Simulation summary

F-43m GaP(100) on C2/m As2Te3(001)
functional: r2SCAN+rVV10
work of interfacial separation: 0.63 J/m²
shortest distance across the interface: 2.35 Å
interface dipole Δ: -0.02 eV

Cr3Si on a ZnO(000-1) substrate
functional: r²SCAN
specific interfacial energy: 0.87 J/m²

largely disordered CuY/a-HfSiO4, with 4.5 interfacial O atoms per nm²
functional: r2SCAN with HSE06 band edges
remark: a learned potential made the glass; doubtful
Schottky barrier Φp: 5.03 eV

Cr(110) on YTaO4(−111) (M′-fergusonite structure)
functional: r2SCAN+rVV10
equilibrium interface separation deq: 1.30 Å

Cr3Ge on CdS(10-10)
functional: r2SCAN with HSE06 band edges
remark: this method failed its lab check
Schottky barrier Φn: 0.25 eV
Schottky barrier Φp: 1.91 eV

TiIr3 on AlN(10-10)
functional: r2SCAN with HSE06 band edges
remark: this method failed its lab check
Schottky barrier Φn: 2.93 eV
Schottky barrier Φp: 2.68 eV

tetragonal CuBS2(110) grown on rhombohedral InSe(0001)
functional: r2SCAN+rVV10
work of interfacial separation: 0.24 J/m²
shortest distance across the interface: 3.37 Å
interface dipole Δ: -0.04 eV

hexagonal Ti2GaC(0001) grown on tetragonal In(101)
functional: r2SCAN+rVV10
work of interfacial separation: 2.97 J/m²
shortest distance across the interface: 2.83 Å
interfacial contact potential: 0.71 eV

ZrN on an α-Ga2O3(0001) substrate
functional: r2SCAN with HSE06 band edges
remark: this method failed its lab check
Schottky barrier Φn: 0.33 eV
Schottky barrier Φp: 4.30 eV

Ge_Ga at the TiN(111)/GaN(10-10) interface, 0.76×10¹⁴ per cm²
functional: r²SCAN
remark: a nearly equal site gives another shift; the reference site may not be converged; an idealized interface; this method failed its lab check on Si and Ge
energy to transfer the dopant from the GaN interior to the interface: -1.28 eV

Ag(001) bonded to TeO2(100) (paratellurite type)
functional: r2SCAN+rVV10
remark: this method failed a lab check: a work of adhesion's change between two substrates
work of separation (WoS): 0.47 J/m²
Wad (capped at 2γ_metal): 0.47 J/m²
θc: 130 degrees

amorphous In2Si2O7 on GaN
functional: r2SCAN with hybrid band edges
remark: a learned potential made the glass
valence-edge offset (hole barrier): 1.646 eV

Pnma IrSi(011) on Cmcm InPO4(010)
functional: r2SCAN+rVV10
shortest distance across the interface: 1.69 Å
interface dipole Δ: -2.61 eV

cubic TbTe(100) grown on tetragonal K2MgH4(001)
functional: r2SCAN+rVV10
remark: this method failed a lab check: work of separation
work of interfacial separation: 0.36 J/m²

NbO on a ZnO(0001) substrate
functional: r2SCAN with HSE06 band edges
remark: this method failed its lab check
Schottky barrier Φn: -0.17 eV
Schottky barrier Φp: 2.67 eV

NiSi on an O-terminated diamond(001) substrate
functional: r²SCAN
specific interfacial energy: -1.63 J/m²

bilayer NiS
functional: r2SCAN+rVV10
remark: this method failed a lab check: work of separation
interlayer separation energy: 0.448 J/m²

Fm-3m YP(100) on P42/ncm AuI(001)
functional: r2SCAN+rVV10
remark: this method failed a lab check: work of separation
work of interfacial separation: 0.32 J/m²

Nb dissolved in Ru at 600 K
functional: r²SCAN
free energy of solute segregation to grain boundaries: -0.311 eV
lowest site segregation energy ΔE_seg: -0.391 eV
volume misfit of the solute atom: 4.008 Å^3

P21/c HfO2(10-1) on Im-3m Fe(110)
functional: r2SCAN+rVV10
remark: this method missed its lab check
out-of-plane static permittivity of the film's bulk crystal: 16.1
bulk electronic dielectric constant of the film material normal to the interface: 4.43

Pnma Sb2S3(100) on I-42d ZnGeAs2(110)
functional: r2SCAN+rVV10 with HSE06 band edges
valence band step from ZnGeAs2 to Sb2S3: -1.10 eV
conduction band step from ZnGeAs2 to Sb2S3: -0.33 eV

4H-SiC covered by a-Zr0.7Er0.3O1.85
functional: r2SCAN with hybrid band edges
remark: a learned potential made the glass; 4f levels left out
valence-edge offset (hole barrier): 2.204 eV

Ni2Si on a CdZnTe2(001) substrate
functional: r2SCAN with HSE06 band edges
remark: this method failed a lab check: a barrier's change between two contacts on one III–V crystal; this method failed a lab check: a barrier's change between two nitrides or other such compounds on Si or Ge
Schottky barrier Φn: 0.84 eV
Schottky barrier Φp: 0.64 eV

Fm-3m GeTe(110) on I41/amd ZrSiO4(100)
functional: r2SCAN+rVV10
work of interfacial separation: 0.70 J/m²
shortest distance across the interface: 2.03 Å
interface dipole Δ: 0.13 eV